Computed values

The reaction Al-O + NH3 → Al-NH2 + H-O of one molecule with one Al-O bond in a-Zr2Al2O7 (at one 1.78 Å bond picked as typical, with the attacked Al bonded to 5 O, and the leaving O to 2 Al and 1 Zr at angles of 95° and 136° to the bond, with the molecule beside it, before it reacts) was studied in r²SCAN+rVV10 (remark: a learned potential made the glass; other bonds change too), where its interatomic distance from the attacked Al center to the leaving-group O equals 1.86 Å, its Al–N distance (attacked atom to the molecule's N) equals 1.87 Å, its internuclear distance r from the transferred H to the N of the attacking molecule equals 1.03 Å and its distance between the leaving O and the transferred H equals 2.68 Å.